Computed values

* Ru(0001), with a quarter layer of O in hcp hollows (2×2), C atom (in CH3; bonded to 3 H, and to Ru of the surface) of reacted HfCp2Me2 (split into C11H13Hf (on O) and CH3 (on Ru)), coverage 0.99 per nm²: r2SCAN ΔSCF on r2SCAN+rVV10 geometries (remark: not checked against measurements; other products may be lower) core-level C 1s binding-energy shift (relative to C bonded to 3 H and Hf in gaseous HfCp2Me2, after adding the adsorbate-free surface's work function) -0.63 eV, initial-state part of the C 1s shift (relative to C bonded to 3 H and Hf in gaseous HfCp2Me2, after adding the adsorbate-free surface's work function) 1.87 eV, final-state (screening) part of the C 1s shift (relative to C bonded to 3 H and Hf in gaseous HfCp2Me2, after adding the adsorbate-free surface's work function) -2.50 eV
* anatase TiO2 (I41/amd), Cu on Ti's site, charge -1, spin 1, about D2d symmetry, nucleus: Ti with 6 O at 1.90 to 2.01 Å, 3.01 Å from the atom with the most spin, mean of 4 alike: HSE (remark: hardly checked against measurements for such a metal) ⁴⁷Ti isotropic hyperfine coupling constant 0.79 MHz, ⁴⁷Ti anisotropic hyperfine coupling b (A∥ = a + 2b) 0.18 MHz
* (Y,Nb)-codoped HfO2 in the non-polar Pbcn phase, with Y on 6.25% and Nb on 6.25% of cation sites, σ = 0, single SQS configuration, Hf28Y2Nb2O64: r2SCAN+rVV10 mean Y charge state from Bader partitioning, positive for electron loss 2.26 e, mean Hf charge state from Bader partitioning, positive for electron loss 2.74 e, mean Nb charge state from Bader partitioning, positive for electron loss 2.90 e, mean O charge state from Bader partitioning, positive for electron loss -1.36 e
* polar o-HfO2 with 3.12% of the cations replaced by Mg and 1.56% of the O sites left vacant as compensation, (111) film, +2% biaxial strain, Hf31MgO63 SQS cell, homogeneous polarization switching via Pbcm with O crossing the cation planes: r2SCAN+rVV10 (remark: this method missed its lab check; real films switch at far lower fields) Ec (intrinsic, max. path slope, forward) 18.9 MV/cm, intrinsic Ec from the steepest slope of the path (backward) 17.6 MV/cm
* P21/c ZrO2 with 18.8% of the cations replaced by Gd, charge-balanced by O vacancies at 4.69% site concentration, σ = 0, single SQS configuration, Zr26Gd6O61: r²SCAN (remark: not checked against measurements) ⟨ε∞⟩ 4.64
* vacuum-separated HfO2 (100) slab containing 6 cation planes and constructed from the non-centrosymmetric orthorhombic structure (space group Pca2_1), polar axis c, 1×2 cell, bare, doped with 2 Y for Hf and 1 O vacancy per 51 Å² cell, dopants in the middle layers: r2SCAN+rVV10 (remark: not checked against measurements; the doped film is only metastable) ECN_av(Y) 5.9, avg. bond length (Y) 2.227 Å, average atoms-in-molecules (AIM) charge on yttrium 2.21 e, Y–Y NN distance 3.68 Å, separation of the closest Y–V_O pair 2.11 Å, bond-vector change averaged over bonds far from the dopants 0.12 Å
* amorphous In-Zn oxide (In:Zn = 2:1), O atom (bonded to 3 In at 2.07 to 2.15 Å), defect-free, quenched sample 1: r²SCAN (remark: such values missed their lab check; a learned potential made the glass) ¹⁷O quadrupolar coupling constant C_Q 2.73 MHz, asymmetry parameter of the nuclear quadrupole interaction 0.68
* gas-phase dissociative electron attachment e⁻ + NHSiMe3 → (CH3)2SiNH + CH3⁻, parent molecule: trimethylsilylaminyl radical: r2SCAN-D4//ωB97X-D3(BJ) (remark: not checked against measurements) thermodynamic threshold (T = 0 K) 1.89 eV
* NbS (niobium monosulfide) (#187), r2SCAN-relaxed structure: r²SCAN resistivity–mean free path product for transport along a, constant-λ approximation 9.73 ×10⁻¹⁶ Ω m², product of bulk resistivity and electron mean free path for current along c, with constant mean free path 6.31 ×10⁻¹⁶ Ω m², ρ0λ from the directionally averaged conductivity in the constant-mean-free-path approximation 8.24 ×10⁻¹⁶ Ω m²
* amorphous InGaZnO4, O atom (bonded to 3 In; 3.08 Å from the defect) at an O vacancy (charge 0; the missing O was bonded to 3 In and 1 Zn; nearest metals In at 1.3 Å, In at 2.1 Å, Zn at 2.2 Å, In at 2.9 Å and Ga at 3.0 Å): LAK on r2SCAN geometries (remark: such values missed their lab check; a learned potential made the glass) ¹⁷O quadrupolar coupling constant C_Q 4.27 MHz
* a regular O atom near the interface of amorphous Al2O3 on amorphous InGaZn4O7, 1.0 Å into the amorphous InGaZn4O7 from interface 1, total charge +1, reaction: among the atoms of O-H, a step that breaks Zn-O and O-H and forms In-O and O-H: r²SCAN (remark: one path at one site in one model; not checked against measurements) total-energy change from initial to final state 0.61 eV
* (110) face of silicon in which every outermost atom carries one hydrogen atom, reaction Si-H* + SiCl4 → Si-Cl* + SiHCl3, surface cell area 1.25 nm², p = 10 Pa: transition-state theory on optB88-vdW//r2SCAN+rVV10 (remark: r2SCAN+rVV10 missed its lab check on sticking probabilities) Arrhenius activation energy at 250 °C, relative to the adsorbed state 1.86 eV, log10[k(250 °C)/s⁻¹] for the adsorbed precursor state reacting -6.0, log kb (base 10, backward reaction, s⁻¹) at 250 °C -7.5, base-10 logarithm of the reactive sticking coefficient, 250 °C -18.7